{"compound": "BiSb", "space_group": "F-43m, No. 216", "method": "HSE06", "computed bandgap [eV]": 0.00}
{"compound": "PbB2GeO6", "space_group": "R-3", "system": "-1.5% biaxial strain in the (0001) plane, other dimensions held", "method": "HSE06@PBE", "computed bandgap [eV]": 5.13}